Simulation summary

PBE+D3(BJ) predicts that a nanosheet of BiSbTe$_3$ (space group P2/m) (1-layer slab) has an ionization potential of 5.1 eV.
r2SCAN gives the (010) surface of Ga2AlAs3 (space group Imm2) (18.1 Å film) an ionization potential of 5.3 eV.
PBE predicts that GaAlNP (11$\bar{2}$0) (space group P3m1) (7.1 Å slab) has an ionization potential of 5.4 eV.
HSE06@PBE gives Al$_2$GeSiO$_7$ (010) (space group Cm) (7.8 Å slab) an ionization potential of 8.8 eV.
r2SCAN predicts that the (100) surface of Pb6S3SeTe2 (space group C2/m) (6.6 Å film) has an ionization potential of 4.6 eV.
LDA predicts that the (100) surface of SnSi (space group Pmma) (6.3 Å film, hydrogen-capped) has an ionization potential of 4.7 eV.
PBE gives HgGeSe$_2$ (100) (space group Pmn2$_1$) (7.8 Å slab) an ionization potential of 5.4 eV.
r2SCAN gives alpha-divanadium pentoxide (010) (5.8 Å slab) an ionization potential of 6.9 eV.
r2SCAN predicts that YScInN$_3$ (100) (space group C2/m) (9.8 Å slab) has an ionization potential of 3.3 eV.
revTPSS gives the (11-20) surface of Al2PAs (space group R3m) (17.7 Å film) an ionization potential of 5.5 eV.
PBE+D3 gives CsRbO$_2$ (100) (space group Imm2) (4.2 Å slab) an ionization potential of 1.9 eV.
PBE+D3(BJ) predicts that GaAlB$_2$N$_4$ (010) (space group Cm) (7.1 Å slab) has an ionization potential of 5.3 eV.
LDA predicts that Sc$_5$AlN$_6$ (100) (space group C2/m) (13.4 Å slab) has an ionization potential of 3.8 eV.
PBEsol predicts that GeSiO$_4$ (100) (space group P2$_1$) (4.3 Å slab) has an ionization potential of 8.4 eV.
HSE06@PBE predicts that fluorite calcium difluoride (111) (12.7 Å slab) has an ionization potential of 9.9 eV. Measurements on CaF2 (Fm-3m) find an ionisation energy of 11.96 eV (printed as work function, counted from valence band top).
r2SCAN predicts that the (11-20) surface of Ge2SiC (space group P3m1) (3.5 Å film) has an ionization potential of 5.0 eV.